DFT results

With r²SCAN, we obtain for Sc2TeSe [#156] (uniaxially strained by -2.25% along [1-100]) a density of states within about 0.4 eV of the Fermi level of 0.543 states/eV per atom.

Calculations on Li13Sn5 [#164] (P = 6 GPa) with WC yield a density of states within about 0.4 eV of the Fermi level of 0.171 states/eV per atom.